Crystal  Case  Theory  Remark  Activation energy of the reaction from the adsorbed state, from the local Arrhenius slope at 250 °C [eV]  log k (base 10, k in s⁻¹) for the surface reaction from the adsorbed state at 250 °C  lg(k$_{rev}$/s⁻¹), T = 250 °C  log10 of the reaction probability at 250 °C
amorphous Al$_2$O$_3$ with 7.2 OH/nm²  reaction [C8H17S]* + Mo(CO)6 → [C8H17S]Mo(CO)5* + CO at a full inhibitor layer of 1-octanethiol (bound by OctSH + OH* → C8H17S* + H2O; 4.5 per nm²), 1.11 nm² slab cell, gas phase at 10 Pa  transition-state theory on HSE06-D3(BJ)//r2SCAN+rVV10  not checked against measurements; a higher saddle may lie on the way; an unconfirmed saddle; one patch of a glass that a learned potential made; the slab has a lower form; with estimated vibrations  2.63  -13.1  12.7  -26.4